DFT results

crystal	case	method	remark	magnetization integrated over the atomic spheres of the AlF3 at 12.6 fs [μ_B]	magnetization integrated over the atomic spheres of the AlF3 at 24.73 fs [μ_B]	magnetization integrated over the atomic spheres of the AlF3 at 42.53 fs [μ_B]	magnetization integrated over the atomic spheres of the AlF3 at 62.77 fs [μ_B]	magnetization integrated over the atomic spheres of the AlF3 at 89.35 fs [μ_B]	magnetization integrated over the atomic spheres of the AlF3 at 121.43 fs [μ_B]
α-Al2O3(1-102) fluorinated with 8.2 nm⁻² terminal F and 8.2 nm⁻² bridging F	recoil ejection of AlF3 from the surface, kick along the outward normal to the group AlF3 as a whole with ligands that it shared with its neighbours, which has 3 Al-O and 4 F-Al bonds to the surface and whose Al lies 1.57 Å below the highest atom, 1.22 nm² cell at 0 K, one trajectory after a recoil of 9.952 eV	r²SCAN molecular dynamics	may be off, as the trajectory didn't conserve energy well	0.00	0.00	0.00	0.00	0.00	0.00